Calculated properties

Crystal; System; Theory; Remark; Result
free sheet of graphene; one impact of a neutral 35 eV Ar atom, normal impact, aim point at in-plane distances of 1.10 and 1.11 Å from two outermost-layer C atoms, sample at 0 K, depths referenced to the topmost host atom, negative outward; r2SCAN molecular dynamics; one trajectory, not a mean; "kinetic energy of the slab (at 62.1 fs) 15.62 eV; kinetic energy of the slab (at 86.9 fs) 16.86 eV; kinetic energy of the slab (at 110.3 fs) 18.34 eV; kinetic energy of the slab (at 151 fs) 15.98 eV"
clean Pt(111) surface; one impact of a neutral 6.8 eV Xe atom, incident at 30° from the normal, on a line that passes 0.41 Å from Pt at the top and 0.81 Å from Pt 2.3 Å below the top, slab at 0 K, depths below the host's highest atom, negative above it; r2SCAN molecular dynamics; one trajectory, not a mean; "kinetic energy of the slab (at 1.3 fs) 0.00 eV; kinetic energy of the slab (at 24 fs) 0.00 eV; kinetic energy of the slab (at 44.4 fs) 0.00 eV; kinetic energy of the slab (at 65 fs) 0.00 eV; kinetic energy of the slab (at 86.5 fs) 0.08 eV; kinetic energy of the slab (at 101.9 fs) 1.32 eV"
Si(100)-(2×1) with Cl-saturated dimers (1 Cl on each dimer Si); one impact of a neutral 25 eV Ar atom, incident along the normal, aimed at a point 0.1 Å from the highest Si atom, on a line that passes 0.75 Å from Cl 1.9 Å above the top and 0.10 Å from Si at the top, slab at 0 K, depths below the host's highest atom, negative above it; r2SCAN molecular dynamics; one trajectory, not a mean; "kinetic energy of the slab (at 41.7 fs) 17.03 eV; kinetic energy of the slab (at 59.5 fs) 17.32 eV; kinetic energy of the slab (at 137.3 fs) 5.33 eV; kinetic energy of the slab (at 179.3 fs) 7.74 eV; kinetic energy of the slab (at 221.3 fs) 9.59 eV; kinetic energy of the slab (at 305.3 fs) 7.17 eV"
clean W(100) surface; one impact of a neutral 8 eV He atom, 0° off-normal, 0 K slab, initial line of flight 1.36 Å from W in the top layer and 1.23 Å from W at z = 1.5 Å, depth z positive into the slab from the outermost host atom; r2SCAN molecular dynamics; one trajectory, not a mean; kinetic energy of the slab (at 100.5 fs) 0.32 eV
clean Cu(111) surface; one impact of a neutral 25 eV Ne atom, normal incidence, aimed 0.1 Å from the topmost Cu atom, impact parameters 0.10 Å to top-layer Cu and 1.36 Å to Cu lying 2.1 Å below the top, slab temperature 0 K, depth measured from the topmost host atom (negative above it); r2SCAN molecular dynamics; "the pseudopotentials make the closest collision's repulsion too low; one trajectory, not a mean"; "kinetic energy of the slab (at 0.8 fs) 0.00 eV; kinetic energy of the slab (at 5 fs) 0.00 eV; kinetic energy of the slab (at 9.3 fs) 0.00 eV; kinetic energy of the slab (at 13.6 fs) 0.04 eV; kinetic energy of the slab (at 18.5 fs) 5.11 eV; kinetic energy of the slab (at 23 fs) 14.82 eV"
chlorinated monoclinic HfO2(-111), with 2.3 terminal Cl and 6.9 bridging Cl per nm²; one impact of a neutral 25 eV Ar atom, incident along the normal, aimed at a point 0.1 Å from the highest Hf atom, on a line that passes 0.10 Å from Hf at the top and 1.27 Å from O 1.5 Å below the top, slab at 0 K, depths below the host's highest atom, negative above it; r2SCAN molecular dynamics; one trajectory, not a mean; "kinetic energy of the slab (at 36.7 fs) 6.82 eV; kinetic energy of the slab (at 48.8 fs) 11.21 eV; kinetic energy of the slab (at 58.9 fs) 9.37 eV; kinetic energy of the slab (at 68.7 fs) 9.09 eV; kinetic energy of the slab (at 88.2 fs) 7.51 eV; kinetic energy of the slab (at 98 fs) 5.96 eV"
MoS2 in the monolayer limit; one impact of a neutral 25 eV Ar atom, incident along the normal, aimed at a point 0.1 Å from the highest Mo atom, on a line that passes 1.77 Å from S at the top and 1.80 Å from S at the top, slab at 0 K, depths below the host's highest atom, negative above it; r2SCAN molecular dynamics; one trajectory, not a mean; "kinetic energy of the slab (at 48.4 fs) 8.81 eV; kinetic energy of the slab (at 66.3 fs) 7.20 eV; kinetic energy of the slab (at 81.7 fs) 4.96 eV; kinetic energy of the slab (at 96.1 fs) 4.64 eV; kinetic energy of the slab (at 110 fs) 7.22 eV; kinetic energy of the slab (at 123.7 fs) 10.24 eV"
rearranged form of amorphous SiO2 with F; one impact of a neutral 25 eV Cl atom, incident along the normal, on a line that passes 0.56 Å from F 1.4 Å below the top and 0.92 Å from Si 2.3 Å below the top, slab at 0 K, depths below the host's highest atom, negative above it; r2SCAN molecular dynamics; "one trajectory, not a mean; a learned potential made the glass"; "kinetic energy of the slab (at 0.8 fs) 0.00 eV; kinetic energy of the slab (at 6.2 fs) 0.00 eV; kinetic energy of the slab (at 11.6 fs) 0.02 eV; kinetic energy of the slab (at 17.3 fs) 1.12 eV; kinetic energy of the slab (at 20.3 fs) 4.54 eV; kinetic energy of the slab (at 26 fs) 14.41 eV"
Cl-terminated Si0.5Ge0.5(100)-(2×1) (one Cl per dimer atom); one impact of a neutral 25 eV Ar atom, normal impact, in-plane distance from the aim point 1.58 Å for Cl (height 1.9 Å) and 1.82 Å for Si (depth 2.5 Å), sample at 0 K, depths referenced to the topmost host atom, negative outward; r2SCAN molecular dynamics; "the total energy wasn't well conserved; one trajectory, not a mean"; "kinetic energy of the slab (at 33.3 fs) 4.41 eV; kinetic energy of the slab (at 41.2 fs) 7.45 eV; kinetic energy of the slab (at 85.5 fs) 6.02 eV; kinetic energy of the slab (at 190.2 fs) 6.48 eV; kinetic energy of the slab (at 271.2 fs) 9.82 eV; kinetic energy of the slab (at 352.2 fs) 7.10 eV"
clean Ru(0001) surface; one impact of a neutral 25 eV Cl atom, normal incidence, aimed 0.1 Å from the topmost Ru atom, impact parameters 0.10 Å to top-layer Ru and 1.48 Å to Ru lying 2.0 Å below the top, slab temperature 0 K, depth measured from the topmost host atom (negative above it); r2SCAN molecular dynamics; one trajectory, not a mean; "kinetic energy of the slab (at 38.6 fs) 9.45 eV; kinetic energy of the slab (at 81.4 fs) 6.32 eV; kinetic energy of the slab (at 123.4 fs) 4.20 eV"